Calculations on a Si atom (in a molecule with no bond to the surface; bonded to O and 3 C) of intact adsorbed SiMe3(OEt) on hydroxylated α-Al2O3(0001) surface with 15.3 bridging OH groups per nm² (coverage 0.73 per nm²) with r2SCAN+rVV10 yield a bond length Si-O of 1.67 Å, a shortest bond length Si-C of 1.85 Å, a longest bond length Si-C of 1.87 Å and a height above the adsorbate-free surface's top heavy atom of 3.6 Å.